Computed values

Formula	System	Functional	Remark	Result
complex of one oxygen vacancy and 2 hydrogen atoms near the interface of amorphous Al$_2$O$_3$ with the β-Ga$_2$O$_3$(-201) substrate	depth 3.3 Å in β-Ga$_2$O$_3$ (from interface 1)	TASK	one site in one model; the passivant doesn't stay bonded at the defect; includes a wider rearrangement of the stack; its depth differs with its charge; the same calculation in HSE06 missed its lab check	(+4/+2) charge transition level above the VBM of β-Ga$_2$O$_3$ 0.75 eV
O vacancy near the amorphous SiO$_2$/β-Ga$_2$O$_3$(-201) interface	2.9 Å from interface 1 on the β-Ga$_2$O$_3$ side, 4-fold Ga-coordinated site	HSE06	one site in one model; a metastable level; not converged with the cell's size; this method missed its lab check	(+2/+1) charge transition level above the VBM of β-Ga$_2$O$_3$ 3.48 eV; transition level below conduction band of β-Ga2O3 (+2/+1) 0.71 eV; +2/+1 CTL referenced to the VBM of amorphous SiO$_2$ 4.32 eV; conduction band minimum of amorphous SiO$_2$ minus the (+2/+1) charge transition level 3.15 eV; (-1/-2) charge transition level above the VBM of β-Ga$_2$O$_3$ 3.20 eV; transition level below conduction band of β-Ga2O3 (-1/-2) 0.99 eV